First-principles data

Compound  Case  Theory  Remark  Excess s-electron population in the atomic sphere over that of the same atom in the absence of the defect
reduced-density amorphous InGaZnO4 (ρ = 4.75 g cm⁻³)  In atom (with a share of the trapped electrons; neighbours O at 2.12 and 2.19 Å; nearest metal In at 3.39 Å; 3.6 Å from the defect) at interstitial H (charge -1; as a hydroxyl; nearest metals Zn at 2.5 Å, In at 2.7 Å, In at 2.7 Å, Ga at 2.9 Å and Ga at 3.6 Å)  r2SCAN  a learned potential made the glass; it may ionize in a larger cell; metals trap two of the electrons, and in HSE06 such forms are almost never as stable as charge +1  0.34